First-principles data

1. HfTiN [#65]: optB88-vdW V/N 14 Å³ per atom
2. Fr₂WOCl₅ [#107], under biaxial strain of +3% in the (001) plane: HSE V/N 34 Å³ per atom